First-principles data

Calculations on Sc₂ZnGa (Fm3̄m) with PBE yield a total magnetic moment per atom of 0.0 μ_B/atom.
Calculations on K₂HfSe₃ (C2/c) with PBE yield a total magnetic moment per atom of 0.0 μ_B/atom.
Calculations on Mg2Ru5Sb3 (R-3m) with r2SCAN yield a total magnetic moment per atom of 0.0 μ_B/atom.
With r2SCAN+U, we obtain for AgCoPdCl₆ (Cm) (remark: the magnetic order is undecided) a total magnetic moment per atom of 0.4 μ_B/atom.